First-principles data

Within r2SCAN with HSE06 band edges, Ta2Ni on SiGe(001) (remark: this method failed its lab check) is found to have an electron Schottky barrier of 0.66 eV and a hole Schottky barrier of 0.38 eV.
Within r2SCAN+rVV10, Fd-3m LiZn(100) on Fm-3m Th(111) is found to have a work of separation (WoS) of 1.80 J/m², a minimum distance across the interface d_min of 3.04 Å and a contact potential Vc of -0.21 eV.
an amorphous Sn0.7La0.3O1.85/GaN stack was studied in dielectric-dependent PBE0 (remark: a learned potential made the glass), where its calculated energy gap of the insulator equals 3.845 eV.
Within r2SCAN+rVV10 with HSE06 band edges, SrSnO3(001) covered by BiFeO3(11-20) is found to have a valence band lineup (BiFeO3 measured from SrSnO3) of 0.93 eV and a conduction band lineup (BiFeO3 measured from SrSnO3) of 0.74 eV.